reaction Rh(acac)(cod)* + O* → Rh(cyclo[CH2CH2CHCHCH2CHCHCH])(acac)* + OH* on Rh(100), acac: acetylacetonate, cod: 1,5-cyclooctadiene | r2SCAN+rVV10//rev-vdW-DF2 (remark: the same calculation in rev-vdW-DF2 missed its lab check) | activation energy relative to the separately adsorbed reactants 1.42 eV
ceria (CeO2) (Fm-3m), Sc on Ce's site, net spin 2 μB at charge +1 and 1 μB at charge 0 | HISS + one-dimensional multiphonon theory with HSE06 coupling (remark: the same atoms are lower as another defect; the carrier changes its orbital on the way; from an extrapolated curve; other routes probably dominate; such values missed their lab check badly, and real capture can be far faster) | electron capture cross-section σ_n at room temperature via direct multiphonon emission, defect charge q = +1 before capture 2.7e-20 cm²
gallium zinc oxide (amorphous, 1 Ga per 2 Zn), O atom (bonded to 2 Ga and 1 Zn; 2.80 Å from the defect) at interstitial H (charge -1; as H on metal; nearest metals Zn at 1.7 Å, Zn at 1.8 Å, Zn at 1.9 Å, Zn at 2.6 Å and Zn at 3.3 Å) | HSE06 on r2SCAN geometries (remark: such values missed their lab check; a learned potential made the glass; usually not the lowest form at this charge) | nuclear quadrupole coupling constant C_Q of ¹⁷O 4.87 MHz
tetragonal BaO3Ti (P4mm, no. 99), Ir substituting for Ba | HSE06 (remark: the perfect host is probably unstable at 0 K; a charge may not be stable) | 0–0 transition energy for electron capture starting from charge state +2 2.04 eV | Franck–Condon shift for electron capture at charge +2 0.95 eV | average phonon energy for electron capture in charge state +2 70 meV | lower limit of the Huang-Rhys parameter for electron capture at q = +2 13.6 | classical barrier for nonradiative electron capture in the +2 charge state 0.31 eV | PL peak position for radiative electron capture by the +2 charge state 1.08 eV
Pd_2 cluster on a 1T-HfS2 monolayer, putative global minimum, unreacted with the surface | HSE06+D3(BJ)//r2SCAN+rVV10 (remark: the same calculation in r2SCAN+rVV10 missed its lab check; rests on an intact structure that is metastable against reacting with the surface) | average adatom–adatom binding energy per atom of the cluster, isolated-adatom reference (positive = attractive) -0.29 eV | adatom detachment energy (one atom, final state an isolated adatom) -0.58 eV | binding energy per atom relative to free atoms (positive = bound) 2.98 eV
aqueous species WO2F4³⁻, distorted octahedral, S = 1/2 | B3LYP-D4/C-PCM with no outer waters | harmonic frequency of the highest-energy normal mode 832 cm⁻¹
Te-substituted InSb (F-43m, 3.12% Te occupancy on the Sb site, 4.5×10²⁰ cm⁻³), ordered neutral dopants, r2SCAN+rVV10 lattice parameters of the pristine host, spin-orbit coupling neglected | TASK on r2SCAN geometries (remark: the same calculation in HSE06 missed its lab check) | rigid-band blue shift of the absorption edge of the undoped host at the same electron density 1.089 eV | optical effective mass for the same electron doping modeled by a rigid Fermi-level shift in the undoped host 0.192 m0 | unscreened ħω_p (undoped host, rigid bands, same electron concentration) 1.80 eV
Si (Fd-3m, no. 227), arsenic on the silicon site at the undissociated 60° dislocation, Burgers vector 1/2⟨110⟩, line along ⟨110⟩, glide plane (111), core structure: glide set, with a 5/7 ring and its core atoms paired along the line, one defect per 15.4 Å of line | dielectric-dependent r2SCAN hybrid on r2SCAN geometries (remark: the same calculation in r2SCAN missed its lab check) | binding energy to the dislocation in charge state +1 (positive = attractive) 0.29 eV
extra hydrogen atom in an interstitial position near the (001) Si/SiO2 boundary (atomistic model 2), depth 1.4 Å into Si measured from interface 1, 2 Si neighbours bonded at charge +1, 1 Si at charge -1, Fermi energy at the Si VBM, H2-molecule reference | HSE06 (remark: one site in one model; includes a wider rearrangement of the stack; not checked against measurements) | defect formation energy in charge state 0 0.70 eV | defect formation energy in charge state -1 1.61 eV
clean platinum (111) surface, ordered monolayer of the carboxylic acid C12H24O2 (R-COOH → RCOO* + ½ H2, R = undecyl) | BEEF-vdW on rev-vdW-DF2 geometries (remark: not checked against measurements; a small difference, which magnifies errors) | ΔE per added molecule (3.75 → 4.28 molecules/nm², ΔE < 0 favorable) 0.3 eV | ΔE per added molecule (4.28 → 5.00 molecules/nm², ΔE < 0 favorable) 0.0 eV
ferroelectric orthorhombic (Pca2_1) HfO2(111) sandwiched between short-circuited Cr(111) electrodes, 6 cation planes thick, bcc Cr strained to fit the film, abrupt single-domain model, polarization counted from cubic fluorite, at the interface that the polarization points toward | r2SCAN+rVV10 (remark: not checked against measurements; the electrode is strained by up to 5.6%) | areal density of O(film)–Cr(electrode) contacts 8.9 per nm² | minimum distance between O in the film and Cr in the electrode 1.84 Å | average length of interfacial contacts between O atoms of the film and Cr atoms of the electrode 1.97 Å | areal density of Hf(film)–Cr(electrode) contacts 31.2 per nm² | minimum distance between Hf in the film and Cr in the electrode 2.74 Å | average length of interfacial contacts between Hf atoms of the film and Cr atoms of the electrode 3.27 Å
gallium zinc oxide (amorphous, 5 Ga per 1 Zn), O atom (bonded to 3 Ga; 1.68 Å from the defect) at interstitial H (charge +1; as a hydroxyl; nearest metals Ga at 2.3 Å, Ga at 2.4 Å, Ga at 2.7 Å, Ga at 2.9 Å and Ga at 3.0 Å) | r2SCAN (remark: not checked against measurements; a learned potential made the glass; without the cell's charged background, about 0.2 eV higher per unit of positive charge; with the core hole its sign may differ) | initial-state oxygen 1s core-electron binding energy minus its mean value in the film without defects 0.22 eV | initial-state oxygen 1s core-electron binding energy minus that of the same atom without the defect 0.03 eV
gaseous AsHEt, name: ethylhydridoarsenic | binary-encounter-Bethe (BEB) theory on G0W0 levels//ωB97X-D3(BJ) (remark: not checked against measurements) | 70 eV total electron ionisation (EI) cross-section 10.8 Å² | 100 eV total electron ionisation (EI) cross-section 10.1 Å² | 200 eV total electron ionisation (EI) cross-section 7.67 Å² | 500 eV total electron ionisation (EI) cross-section 4.33 Å² | 1000 eV total electron ionisation (EI) cross-section 2.58 Å²
MoS2, PKA on the Mo sublattice, 2H polytype, 6 S bonds, 150-atom cell, 0 K, lattice relaxed with r2SCAN+rVV10, recoil direction [-1 0.52 0.48 0.11], 36° from a bond, straight path passing 0.9 Å from the Mo atom 3.0 Å ahead, single trajectory, initial kinetic energy 32.6 eV | r2SCAN molecular dynamics | E_pot(t = 767.86 fs) − E_pot(perfect crystal) 15.82 eV
α-cristobalite SiO2(101) surface with 4.9 single silanol groups per nm², band of the Si-O stretch of O bonded to Ga and Si (mixed with the Ga-O stretch of O bonded to Ga and Si; one mode per cell) at the reacting site after the step Ga-O-H* + HfCl4 → Ga-O-HfCl3* + HCl (earlier: GaMe3 binds at O-H and loses Me as CH4, then H2O replaces the grafted group's Me with OH, releasing CH4 (twice)), 1.6 nm² per periodic cell | PBEsol (remark: such values missed their lab check in r2SCAN+rVV10; another conformer than in r2SCAN+rVV10; the product may have lower forms) | band position (harmonic approximation) 1064 cm⁻¹
GaAs (F-43m) with F on 3.12% of the As sites (6.9×10²⁰ cm⁻³), periodic neutral dopants on C_2v sites, pristine r2SCAN cell, no SOC | TASK on r2SCAN geometries (remark: not checked against measurements) | shift of the lowest VBM sublevel (doped − undoped) -0.134 eV | spectral weight of the lowest sublevel of the split valence band edge 57 % | energy of the second-lowest VBM-derived level in the doped crystal relative to the undoped VBM 0.017 eV | SW of the 2nd-lowest VBM sublevel 30 %
Si2H6(ads) → SiH3SiH2(ads) + H(ads) on Me-amd-precovered (1.9 nm⁻²) Ni/Si-terminated NiSi(111), 1.54 nm² cell, Me-amd: N,N'-dimethylacetamidinate | optB88-vdW//rev-vdW-DF2 (remark: not checked against measurements; an adsorbed state may be short-lived; the layer rearranges into a higher form than its reference, and a lower one may exist; the search may have missed a lower arrangement of the layer) | surface reaction energy ΔE, each adsorbate in its own cell -1.07 eV
alpha-OSn, N substituting for O next to an O monovacancy, charge state -1 | r2SCAN (remark: such values missed their lab check, which had only other elements) | initial-state chemical shift of the Sn 3d binding energy with respect to the defect-free host, averaged over 2 atoms located 1.7 Å from the center of the defect -0.34 eV | initial-state chemical shift of the Sn 3d binding energy with respect to the defect-free host, averaged over 2 atoms located 3.1 Å from the center of the defect -0.23 eV | initial-state chemical shift of the Sn 3d binding energy with respect to the defect-free host, averaged over 2 atoms located 3.2 Å from the center of the defect -0.36 eV
antipolar Pbca phase of HfO2 with Ba substituted on 6.25% of the cation sites and 3.12% of the O sites vacant for charge compensation, in-plane lattice fixed to the polar phase's (111) plane at -2% biaxial strain, most stable orientation of this phase, one Hf30Ba2O62 special quasirandom structure | PBEsol (remark: not checked against measurements) | relative energy (polar Pca2_1 film = 0) -36.1 meV per formula unit
monoclinic ZrO2 (P21/c), Cl on O's site next to interstitial H, charge -1, spin 1/2, on the O site with 3 Zr at a mean 2.09 Å, about C1 symmetry, nucleus: Zr with 7 O at 2.05 to 2.28 Å, 3.17 Å from the atom with the most spin | HSE06 (remark: hardly checked against measurements for such a metal; much of the isotropic part may be the PAW potential's error; the isotropic part is numerically unsure by about 3 MHz; the orbital term is left out, and may be large; the isotropic part lacks core polarization) | ⁹¹Zr Fermi contact term A_iso 21.3 MHz
NiSi2 (Fm-3m, no. 225), Y diffusing by the vacancy mechanism, Ni-site substitutional–vacancy pair, vacancy also on the Ni site | PBEsol on r2SCAN geometries (remark: not checked against measurements; the host rearranges differently round the pair and the lone vacancy; in the lowest pair an atom of Si has filled the Ni vacancy and left its own site empty) | solute–vacancy binding energy (positive = attractive) 2.53 eV
fluorinated α-Al2O3(0001), with 10.2 F per nm², reaction Al* + 3 F* + HCl(g) → Al vacancy + AlF2Cl(g) + HF(g) at a top Al atom (originally bonded to 3 F and 3 O), in a rebuilt form of the surface, 1.37 nm² cell | ωB97M-V//r2SCAN+rVV10 (remark: r2SCAN+rVV10 missed its lab check on which materials etch; the surface has many rebuilt forms, and lower ones may exist) | overall reaction energy, normalised to the number of atoms removed 4.86 eV
the reactant complex of the gas-phase ligand exchange SiCl2(CH3)2 + Al(CH3)3 → SiCl(CH3)3 + Al(CH3)2Cl, singlet | PBE0-D3(BJ)//ωB97X-D3(BJ) (remark: not checked against measurements) | enthalpy relative to the separated reactants at 298 K -31.6 kJ/mol
bare Co(0001) surface, C atom (bonded to 2 O and C) of intact adsorbed tBuCOOH, θ = 1.19 nm⁻² | RPBE ΔSCF on r2SCAN+rVV10 geometries (remark: its lab check passed, but had no case like this) | C 1s BE (vs. E_F, one-point calibration to experiment) 287.16 eV